When La2CoO2Se2 (P42/nmc) is calculated with DFT-r2SCAN, the D_calc is 6.13 g/cm3, the ΔE vs. competing phases is 2 meV/atom and the cohesive energy of the solid is 5.84 eV per atom.
When Li₂MnO₆H₆ (P3̄) is calculated with r2SCAN+rVV10, the atomic volume is 7.0 Å3/atom.